Crystal	Space group	System	Functional	Remark	Result
RuO₄	C2/c, No. 15	3 GPa	PET-MAD-S 1.6+D3(BJ) (machine-learned potential)	-	volume 13.3 Å³/atom
MnNi2InN	P4/mmm	-	MS-B86bl	doubtful: it includes the strain energy of another functional's geometry	formation energy -0.07 eV/atom
C14H4Te12	P21	-	r2SCAN+D3(BJ)	-	formation energy 0.63 eV/atom
C₆H₇ClO₃	P1, No. 1	-	rVV10	-	formation energy -0.30 eV/atom
LaBi2	Cmcm	-	DFT-PBEsol	-	density of states within about 0.2 eV of the Fermi level 0.530 states/eV per atom
Hf₂Sn	I4/mmm, No. 139	biaxially strained by +3% in the (001) plane	DFT-PBEsol	-	mean Fermi velocity 3.209 10⁵ m/s; energy relative to the unstrained cell 24.68 meV/atom; mean in-plane stress, positive in tension 6.000 GPa
Sc₂RuAlO₆	R3̄, No. 148	-	DFT-r2SCAN	-	net magnetic moment 0.10 μB/atom
RbKBa2P2	P-4m2	-	DFT-r2SCAN	-	shear modulus (Hill average) 10.85 GPa; Young's modulus (Hill average) 28.45 GPa; elastic constant C11 39.04 GPa; elastic constant C12 22.19 GPa; elastic constant C13 14.04 GPa
TiCr₂Ag₉	P4/mmm, No. 123	-	MACE-MPA-0 (machine-learned potential)	-	shear modulus (Hill average) 26.23 GPa; Young's modulus (Hill average) 71.51 GPa; elastic constant C11 106.0 GPa; elastic constant C12 77.57 GPa; elastic constant C13 79.01 GPa; elastic constant C33 101.0 GPa
NiAgAl₂	Fm3̄m, No. 225	-	DFT-HSE06	without LO-TO splitting	highest zone-center phonon frequency 275 cm-1
CO14	R-3m	-	DFT (LDA)	-	mean electron effective mass 1.99 m_e
C₂H₇N₃O₂	P1̄, No. 2	1 GPa	PET-OMAD-S+D3(BJ) (machine-learned potential)	-	lowest optical phonon at the zone centre (negative if imaginary) 72.78 cm⁻¹
Eu₂BiSb₂	Immm, No. 71	+1% [010] uniaxial strain	DFT-PBEsol	-	lattice constant a 4.379 Å; lattice constant b 7.756 Å; lattice constant c 8.780 Å; density 8.424 g/cm³; mean distance to the nearest neighbour 3.196 Å; shortest distance from Bi to its first shell of neighbours 3.193 Å
Mn₂Rh₃As	P3̄m1, No. 164	-	DFT-r2SCAN	-	net magnetic moment 1.67 μB/atom
HfCr₂N	Amm2, No. 38	-	PET-OMat-S (machine-learned potential)	-	energy relative to the Cmmm order 194.3 meV/atom
DyIrInGa₄	P4/mmm, No. 123	-	SevenNet-l3i5 (machine-learned potential)	-	bulk modulus 96 GPa